[BEEF-vdW] Ge4 Ir3 La2 Mg1 in P-4m2, indium incorporated on the magnesium sublattice (In_Mg), on 1 of 4 sublattice sites (remark: doubtful: it includes the strain energy of another functional's geometry): ΔE_sub = 0.58 eV